Task: estimate the HSE06-D3(BJ)//r2SCAN+rVV10 with a CCSD(T) cluster correction result for the reaction SiH3(g) + H* → SiH4(g) (abstraction by a radical) at a surface Ge atom next to Ge on hydrogen-terminated Si(001)-2×1 surface (2.36 nm² supercell) (remark: r2SCAN+rVV10 missed its lab check on barriers).
Answer: activation energy from the adsorbed state 0.39 eV, E_TS relative to separated reactants 0.10 eV, barrier for the back reaction of the adsorbed products 1.21 eV and overall activation energy, largest rise from any state to a later one, with desorption included 0.39 eV

Q: What does HSE06-D3(BJ)//r2SCAN+rVV10 with a ωB97M-V cluster correction give for the reaction AsH3(g) → AsH2* + H* (dissociative adsorption) at the two atoms of one dimer (bare Ge and bare Ge) on otherwise H-passivated Ge(001)-2×1 surface (2.56 nm² supercell) (remark: r2SCAN+rVV10 missed its lab check on barriers)?
A: The activation energy from the adsorbed state is 0.96 eV, the E_TS relative to separated reactants is 0.13 eV and the reverse barrier is 2.14 eV.

Q: What does RPBE//r2SCAN+rVV10 give for the reaction N-H* + AlCl3 → N-AlCl2* + HCl (first ligand exchange) on AlN(10-10), with one NH2 on each top Al and one H on each top N (0.93 nm² cell) (remark: r2SCAN+rVV10 missed its lab check on barriers)?
A: The activation energy from the adsorbed state is 0.46 eV, the E_TS relative to separated reactants is -0.39 eV, the barrier for the back reaction of the adsorbed products is 0.53 eV and the overall activation energy, largest rise from any state to a later one, with desorption included is 0.57 eV.

Q: What does ωB97M-V//r2SCAN+rVV10 give for the reaction Hf(MeCp)2Me2 → Hf(MeCp)2Me* + Me* (opening one of the surface's Si-Si bonds; Hf(MeCp)2Me2 = dimethylbis(methylcyclopentadienyl)hafnium) on Si(100)-(2×1):H with one H per dimer atom (surface cell area 1.18 nm²) (remark: r2SCAN+rVV10 missed its lab check on barriers; a lower path may exist; a structure isn't fully relaxed; crowded by its periodic images)?
A: The activation barrier from the adsorbed state is 1.96 eV and the E_TS relative to the separated reactants is 1.22 eV.

Task: estimate the rev-vdW-DF2//r2SCAN+rVV10 result for the etch step *CoF + *F → CoF2(g) (the Co is an adatom, and takes F from the terrace) on Co(0001) with its terrace covered by 4.8 F per nm² (0.84 nm² supercell) (remark: not checked against measurements).
Answer: ΔE‡ relative to the initial state 0.28 eV and E_TS − E_products(ads) 0.41 eV

Q: What does RPBE//r2SCAN+rVV10 give for the reaction Al(iBu)3 → C12H26Al* + H* (by C-H scission; Al(iBu)3 = triisobutylaluminium) on bare Ru(0001) slab (surface cell area 1.57 nm²) (remark: r2SCAN+rVV10 missed its lab check on barriers; a lower path may exist)?
A: The activation barrier from the adsorbed state is 0.59 eV and the E_TS relative to the separated reactants is 0.86 eV.

Q: What does r2SCAN+rVV10 give for the reaction H* + H* → H2(g) (recombinative desorption) at two neighbouring top atoms (Al-H and Ga-H) on H-covered GaN(0001) surface (θ_H = 0.75 ML, cell area 1.05 nm²) (remark: this method missed its lab check on barriers)?
A: The E_a is 2.03 eV, the barrier for the back reaction of the adsorbed products is 0.01 eV and the overall activation energy, largest rise from any state to a later one, with desorption included is 2.35 eV.

Task: estimate the r2SCAN+rVV10 result for the reaction BuNH2 → C4H10N* + H* (by N-H scission; BuNH2 = butylamine) on bare W(110) (1.13 nm² cell) (remark: this method missed its lab check on barriers).
Answer: activation barrier from the adsorbed state 0.95 eV and E_TS relative to the separated reactants -0.85 eV

Q: What does r2SCAN+rVV10 give for the reaction SiH2Cl2(g) → SiHCl2* + H* (dissociative adsorption) at the two atoms of one dimer (bare Si and bare Si) on clean Si(001)-2×1 with one P atom just underneath the site (2.36 nm² supercell) (remark: this method missed its lab check on barriers)?
A: The activation energy from the adsorbed state is 0.22 eV, the E_TS relative to separated reactants is -0.19 eV, the reverse barrier is 2.24 eV and the overall kinetic barrier (largest cumulative energy climb between any state and a later one) is 0.22 eV.

Task: estimate the ωB97M-V//r2SCAN+rVV10 with a CCSD(T) cluster correction result for the ligand transfer F* + AlCl(CH3)2 → CH3* + AlFCl(CH3), which hands CH3 to a top Si atom (originally bonded to 3 O and 1 F) on (101) surface of α-cristobalite SiO2 with 4.9 F/nm² (1.63 nm² supercell) (remark: r2SCAN+rVV10 missed its lab check on barriers; a higher saddle may lie on the way).
Answer: activation energy from the adsorbed state 0.98 eV, transition state energy with respect to the separated reactants 0.42 eV, E_a,rev (from an intermediate) 1.71 eV and overall energy barrier, desorption included (largest energy rise from any state to any later state) 0.98 eV

Q: What does RPBE//r2SCAN+rVV10 give for the reaction OctSH → C8H17S* + H* (by S-H scission; OctSH = 1-octanethiol) on bare Cu(111) slab (surface cell area 1.48 nm²) (remark: r2SCAN+rVV10 missed its lab check on barriers)?
A: The activation barrier from the adsorbed state is 0.66 eV and the E_TS relative to the separated reactants is 1.19 eV.

Q: What does r2SCAN+rVV10 give for the ligand transfer F* + Al(CH3)3 → CH3* + AlF(CH3)2, which hands CH3 to a top Al atom (originally bonded to 2 O and 2 F) on fluorinated α-Al2O3(0001), with 10.2 F per nm² (1.37 nm² cell) (remark: this method missed its lab check on barriers; a higher saddle may lie on the way; the saddle may be that of another motion; the starting site has a lower form)?
A: The activation energy from the adsorbed state is 0.20 eV, the transition state energy with respect to the separated reactants is -1.30 eV, the E_TS − E_products(ads) is 0.34 eV and the overall energy barrier, desorption included (largest energy rise from any state to any later state) is 1.21 eV.